Computed values

Q: What does r2SCAN+SOC give for monoclinic InZnMg3 (C2/m, #12)?
A: The DOS within ~0.4 eV of EF is 0.360 states/eV per atom.

Q: What does HSE give for the neutral N interstitial in orthorhombic Al3PtRu2 (Cmmm, #65) (calculated in a cell of 24 atoms)?
A: The DOS within ~0.4 eV of EF is 0.113 states/eV per atom.

Q: What does GGA-PBEsol give for a Bi dopant on a Nb site (site 1 of 2) in trigonal Nb2TaN3 (P-3m1, #164) (1-in-16 replacement)?
A: The DOS within ~0.4 eV of EF is 0.239 states/eV per atom.

Task: estimate the r2SCAN+D3(BJ)-ATM+SOC result for an Au dopant on a W site in orthorhombic WP2 (Cmc21, #36) (25% Au-doped).
Answer: DOS within ~0.4 eV of EF 0.307 states/eV per atom

Q: What does HSE give for a Ge dopant on a Nb site in A15 IrNb3 (1-in-24 replacement)?
A: The DOS within ~0.4 eV of EF is 0.468 states/eV per atom.

Task: estimate the OFR2 result for neutral antisite C on the Si sublattice (site 4 of 4) in monoclinic TaSi2C3 (Cm, #8) (calculated in a cell of 36 atoms).
Answer: DOS within ~0.4 eV of EF 0.243 states/eV per atom

Q: What does HSE give for a Br dopant on a C site in tetragonal YC2 (I4/mmm, #139) (1-in-16 replacement)?
A: The DOS within ~0.4 eV of EF is 0.205 states/eV per atom.

Task: estimate the GGA-PBEsol result for SrAg6In4 (P3).
Answer: DOS within ~0.4 eV of EF 0.387 states/eV per atom